{"formula": "underdense amorphous InGaZnO4 of density 4.75 g/cm³", "case": "Zn atom (bonded to 4 O; 2.85 Å from the defect) at an O vacancy (charge 0; the missing O was bonded to 1 In, 1 Ga and 1 Zn; nearest metals In at 1.5 Å, Zn at 1.7 Å, Ga at 2.7 Å, Zn at 2.9 Å and Zn at 3.5 Å)", "xc": "HSE06 on r2SCAN geometries", "remark": "such values missed their lab check; a learned potential made the glass; includes a lasting rearrangement of the glass", "electric quadrupole interaction constant C_Q(⁶⁷Zn) [MHz]": 22.9}